r2SCAN gives RuNiSb₆ in C2/m, monoclinic an average Ni Bader charge of -0.26 e, an average Ru Bader charge of -0.50 e and an average Sb Bader charge of 0.13 e.
r2SCAN predicts that NbW6Mo in P4/mmm has an average Nb Bader charge of 0.84 e, an average W Bader charge of -0.17 e and an average Mo Bader charge of 0.16 e.
r2SCAN gives YHfCu2Ga2 in P-6m2 an average Y Bader charge of 1.69 e, an average Hf Bader charge of 1.52 e, an average Cu Bader charge of -0.83 e and an average Ga Bader charge of -0.77 e.
r2SCAN predicts that In₂RaO₄ in P2₁/m, monoclinic has an average Ra Bader charge of 1.61 e, an average In Bader charge of 1.90 e and an average O Bader charge of -1.35 e.
r2SCAN predicts that Ti2FeRh5B2 in P4/mbm has an average Ti Bader charge of 1.54 e, an average Fe Bader charge of 0.59 e, an average Rh Bader charge of -0.70 e and an average B Bader charge of -0.08 e.
r2SCAN+U predicts that U4PuO10 in R-3m has an average U Bader charge of 2.66 e, an average Pu Bader charge of 2.39 e and an average O Bader charge of -1.30 e.
r2SCAN gives Au₃Pd₂Ba₃ in Cmcm, orthorhombic an average Ba Bader charge of 1.31 e, an average Pd Bader charge of -0.69 e and an average Au Bader charge of -0.86 e.
r2SCAN+rVV10 predicts that C₁₄H₈Fe₂N₂O₈Se₂ in P2₁, monoclinic has an average N Bader charge of -0.49 e, an average H Bader charge of 0.10 e, an average Fe Bader charge of 0.73 e, an average C Bader charge of 0.51 e, an average O Bader charge of -1.03 e and an average Se Bader charge of -0.11 e.
r2SCAN+rVV10 predicts that AuTeBr₈ in P1̄, triclinic has an average Au Bader charge of 0.53 e, an average Te Bader charge of 1.42 e and an average Br Bader charge of -0.24 e.
r2SCAN+rVV10 predicts that CsK(SH)2 in Pm has an average Cs Bader charge of 0.80 e, an average K Bader charge of 0.85 e, an average H Bader charge of -0.11 e and an average S Bader charge of -0.71 e.
r2SCAN gives In₂Au₄Ba in I4/mmm, tetragonal an average Ba Bader charge of 1.34 e, an average Au Bader charge of -0.63 e and an average In Bader charge of 0.59 e.
r2SCAN predicts that Zr2Zn3In3 in Pmmm has an average Zr Bader charge of 1.22 e, an average Zn Bader charge of -0.40 e and an average In Bader charge of -0.42 e.
r2SCAN gives Zn₂Y₆S in P2₁/c, monoclinic an average Y Bader charge of 1.10 e, an average Zn Bader charge of -2.42 e and an average S Bader charge of -1.78 e.
r2SCAN predicts that Cu₃PtSr₄ in Pmm2, orthorhombic has an average Sr Bader charge of 1.26 e, an average Pt Bader charge of -1.77 e and an average Cu Bader charge of -1.09 e.
r2SCAN gives Pd₇Mg₂Sb₂ in Imm2, orthorhombic an average Mg Bader charge of 1.59 e, an average Pd Bader charge of -0.57 e and an average Sb Bader charge of 0.41 e.
r2SCAN predicts that Au₇Sb₃ in Immm, orthorhombic has an average Au Bader charge of -0.29 e and an average Sb Bader charge of 0.68 e.
r2SCAN predicts that Ga₆Hf₁₀C in P3̄1m, trigonal has an average Hf Bader charge of 1.25 e, an average Ga Bader charge of -1.70 e and an average C Bader charge of -2.27 e.
r2SCAN predicts that Al₂AuPtZr₂ in P6̄m2, hexagonal has an average Zr Bader charge of 1.56 e, an average Pt Bader charge of -3.19 e, an average Au Bader charge of -2.77 e and an average Al Bader charge of 1.42 e.
r2SCAN predicts that Rb2OsO2F4 in C2/m has an average Rb Bader charge of 0.92 e, an average Os Bader charge of 2.68 e, an average O Bader charge of -0.85 e and an average F Bader charge of -0.70 e.
r2SCAN+rVV10 gives KSc5Po8 in C2/m an average K Bader charge of 0.85 e, an average Sc Bader charge of 1.62 e and an average Po Bader charge of -1.12 e.
r2SCAN gives Sc₂YO₄ in Cmcm, orthorhombic an average Y Bader charge of 2.08 e, an average Sc Bader charge of 1.89 e and an average O Bader charge of -1.47 e.
r2SCAN predicts that PdPtZn in Cmmm has an average Pd Bader charge of -0.13 e, an average Pt Bader charge of -0.48 e and an average Zn Bader charge of 0.61 e.
r2SCAN gives ScZr2AlN in P4/mmm an average Sc Bader charge of 1.43 e, an average Zr Bader charge of 1.14 e, an average Al Bader charge of -1.63 e and an average N Bader charge of -2.08 e.
r2SCAN gives YPt3Si in I4mm an average Y Bader charge of 1.89 e, an average Pt Bader charge of -1.18 e and an average Si Bader charge of 1.64 e.